Simulation summary

At the DD-PBE0 on HSE06 geometries level, the Na–B complex (Naᵢ–B(Si)) in α-quartz silicon dioxide [No. 154] (charge -1, spin 1/2, about C1 symmetry, nucleus: Na with 6 O at 2.14 to 2.49 Å, part of the defect, 3.02 Å from the atom with the most spin) (remark: this charge is never the stable one; the isotropic part lacks core polarization) shows a ²³Na isotropic hyperfine coupling constant of 4.39 MHz and a ²³Na dipolar hyperfine coupling T (A∥ = a_iso + 2T) of 0.54 MHz.